Calculated properties

formula  system  theory  remark  local magnetic moment on the Pt atom in charge state 0, within its PAW sphere [μ_B]  local magnetic moment on the Pt atom in charge state -2, within its PAW sphere [μ_B]
ferroelectric LN  platinum incorporated on the niobium sublattice  r2SCAN  the spin is unsure  0.36  0.50